r2SCAN with semicore states predicts that the 12 Ga atoms in a-InGaZnO (In:Ga:Zn = 3:1:2) (defect-free, melt-quenched sample 5) (remark: such values missed their lab check; a learned potential made the glass) has a mean size of the quadrupole coupling C_Q of ⁷¹Ga (over all) of 19.3 MHz and a mean size of the quadrupole coupling C_Q of ⁷¹Ga (over the 10 bonded to 4 O) of 17.6 MHz.